monoclinic AlIn<sub>7</sub>P<sub>3</sub>As<sub>2</sub>Sb<sub>3</sub> [#6]
functional: vdW-DF-C09
remark: doubtful: it includes the strain energy of another functional's geometry
alloy formation enthalpy from the Pm parent compounds In<sub>8</sub>P<sub>3</sub>As<sub>2</sub>Sb<sub>3</sub> and Al<sub>8</sub>P<sub>3</sub>As<sub>2</sub>Sb<sub>3</sub>: 0.285 meV atom⁻¹